1. CH3CH2OH adsorbed on Ru(0001) precovered with 4.9 C2H5 per nm², 1.02 nm² cell: optB88-vdW//rev-vdW-DF2 (remark: the same calculation in rev-vdW-DF2 missed its lab check on clean surfaces; the layer has a lower arrangement that the search missed; the search may have missed a lower arrangement of the layer) binding energy to the surface (negative if bound) -0.70 eV, change in adsorption energy relative to the clean surface (positive = weaker binding) 0.18 eV
2. bare anatase TiO2(101), Cl atom (bonded to Ti, and to Ti of the surface; one of 3 alike) of intact adsorbed TiCl4, coverage 0.86 per nm²: r²SCAN on r²SCAN+rVV10 geometries ground-state partial charge on Cl from Bader analysis -0.57 e, Bader charge of Cl with the core hole (hole charge included) 0.05 e, Bader electron gain ΔN of the adsorbate in response to core ionization (overestimates the transferred charge) 0.29, initial-state ΔBE(Cl 2p3/2) range across like atoms (max − min) 0.12 eV
3. HfZrO4 (HZO) in Pc, Y_Hf–F_O center, polar orthorhombic phase, Hf and Zr in alternate (001) planes, charge -1, spin 1/2, on the O site with 1 Hf and 2 Zr at a mean 2.11 Å, about C1 symmetry, nucleus: Zr with 7 O at 2.07 to 2.21 Å, 3.31 Å from the atom with the most spin: DD-PBE0 on HSE06 geometries (remark: hardly checked against measurements for such a metal; this charge is never the stable one; much of the isotropic part may be the PAW potential's error; the isotropic part is numerically unsure by about 3 MHz; the orbital term is left out, and may be large; the isotropic part lacks core polarization) a_iso(⁹¹Zr) 21.1 MHz
4. GaN (gallium nitride), Fe_Ga–Ca_Ga center, charge 0, spin 2, about Cs symmetry, nucleus: Ga with 4 N at 1.92 to 1.96 Å, 3.25 Å from the atom with the most spin, mean of 2 alike: DD-PBE0 on HSE06 geometries (remark: the isotropic part lacks core polarization) A_iso(⁶⁹Ga) 16.0 MHz, axial hyperfine coupling constant b of ⁶⁹Ga (with A∥ = a + 2b) 2.33 MHz
5. amorphous In-Zn-O with In:Zn = 2:1, In atom (bonded to 5 O; to 6 O without the defect; 3.89 Å from the defect) at interstitial H (charge +1; as a hydroxyl; nearest metals Zn at 2.5 Å, In at 2.6 Å, In at 2.6 Å, Zn at 2.7 Å and In at 2.8 Å): LAK on r²SCAN geometries (remark: such values missed their lab check, which had only other elements; a learned potential made the glass) ¹¹⁵In C_Q 162 MHz
6. Si (silicon), Si_i–As_Si center, net spin 0 μB at charge +3 and 1 μB at charge +2: r²SCAN (remark: one charge is never the lowest (negative U); the pair isn't bound at some charges; one charge would lose its carrier to a band; such values missed their lab check) lattice relaxation energy in charge state +3, starting from the relaxed structure of charge state +2 0.33 eV, S (q = +3, from the q = +2 geometry) 16, energy of the effective phonon mode at charge +3, 1D configuration coordinate for the +3/+2 transition 20 meV, lattice relaxation energy in charge state +2, starting from the relaxed structure of charge state +3 0.21 eV, S (q = +2, from the q = +3 geometry) 10, energy of the effective phonon mode at charge +2, 1D configuration coordinate for the +3/+2 transition 20 meV
7. product complex of the gas-phase protolysis Ni(CH2CHCH2)Cp + CH3CH2OH → Ni(CH2CHCH2)(CH3CH2O) + CpH, singlet: r²SCAN-D4//ωB97X-D3(BJ) (remark: not checked against measurements) enthalpy relative to the separated reactants at 298 K 48.2 kJ mol⁻¹
8. monoclinic HfO2 in P21/c, C on O's site next to Ca on Hf's site, charge 0, spin 1, on the O site with 3 Hf at a mean 2.08 Å, about C1 symmetry, nucleus: Hf with 6 O at 2.10 to 2.17 Å and 1 C at 2.34 Å, 2.34 Å from the atom with the most spin: HSE06 site spin magnetisation (Voronoi-cell integration) 0.083 electrons, s contribution to the site's PAW-sphere spin magnetisation 0.003 electrons, integrated p spin density inside the atomic PAW sphere 0.006 electrons, integrated d spin density inside the atomic PAW sphere 0.059 electrons
9. an antiparallel bilayer of GaSe-type AlSe sliding from AbbA BaaB to AbbA CbbC stacking, sites lettered from the bottom, anions in capitals: rev-vdW-DF2 (remark: not checked against measurements) lattice constant set equal to that of the freestanding monolayer 3.755 Å
10. Ge(111) with one Br on each top Ge atom, etch step (*Ge)3GeBr + H2O(g) → (*Ge)2GeBr(OH) + *GeH (H2O breaking the Ge-Ge back bond), 1.25 nm² cell: r²SCAN+rVV10 interatomic Ge-O distance in the activated complex (bond made by the reaction) 1.83 Å, interatomic Ge-H distance in the activated complex (bond made by the reaction) 1.63 Å, r(O-H) at the TS, bond broken 1.32 Å, Ge–Ge distance at the saddle point, bond broken by the reaction 3.60 Å, lower-bound estimate of the imaginary harmonic frequency at the transition state 776 cm-1
11. CH3CH2CH2C(ads) on CoSi2(110) with Co/Si termination: rev-vdW-DF2 smallest bond length between C of the adsorbate and Si of the surface 1.88 Å, smallest bond length between C of the adsorbate and Co of the surface 2.09 Å, C-C bond length of the adsorbed species 1.53 Å
12. 3C-SiC(001)-2×1 with H on all other surface sites, reaction PH2* → PH* + H* (decomposition of an adsorbed fragment; the group's H moves to a surface Si atom that is bonded to its site) at the two atoms of one dimer (Si-PH2 and bare Si), 1.52 nm² cell: rev-vdW-DF2//r²SCAN+rVV10 (remark: r2SCAN+rVV10 missed its lab check on barriers; the reference surface relaxed to a lower form) activation barrier 1.00 eV, reverse activation barrier E_a(rev) 1.28 eV
13. cubic diamond (carbon), C_i–As_C center, charge +2, spin 1/2, about Cs symmetry, nucleus: C with 3 C at 1.31 to 1.40 Å, part of the defect, 1.31 Å from the atom with the most spin: HSE06 ¹³C Fermi contact term a -24.4 MHz, b(¹³C) (where A∥ = a + 2b) -2.41 MHz, site spin magnetisation (Voronoi-cell integration) 0.001 electrons, s contribution to the site's PAW-sphere spin magnetisation -0.003 electrons, integrated p spin density inside the atomic PAW sphere -0.010 electrons
14. aqueous-phase Si–O bond scission by HF + H3O⁺ in the SiO2 model cluster Si(OSiH3)(OH)2-OH, 3 further explicit waters, etchant at 1 mol/L, its parts already together, associative path: ωB97M-V/SMD//B3LYP-D4 (remark: this method missed its lab check) Gibbs free energy of association of the separated reactants into the reactant complex at 25 °C 23.5 kJ mol⁻¹
15. Re (rhenium) in P63/mmc, suspended (0001)-oriented film, 0.89 nm in thickness,, 4 atomic layers, 300 K, current along [11-20]: PBEsol on rescaled r²SCAN geometries (remark: not checked against measurements) Sharvin conductance per width G_Sh/W at a Fermi-level offset of -0.2 eV 16.9 G₀/nm, Sharvin conductance per width G_Sh/W at a Fermi-level offset of -0.1 eV 15.9 G₀/nm, Sharvin conductance per width G_Sh/W at a Fermi-level offset of +0.1 eV 12.5 G₀/nm, Sharvin conductance per width G_Sh/W at a Fermi-level offset of +0.2 eV 12.3 G₀/nm
16. clean Pd(111) single-crystal surface, ordered monolayer of the amine C10H6F17N (R-NH2 → RNH2*, R = 1H,1H,2H,2H-perfluorodecyl), 3.81 molecules per nm², 1 per cell: optB88-vdW on rev-vdW-DF2 geometries (remark: not checked against measurements; r2SCAN+rVV10's magnetism here may be an artefact) per-molecule reaction energy ΔE_r (from the uncoated surface and gaseous reactant, ΔE_r < 0 favorable) -2.13 eV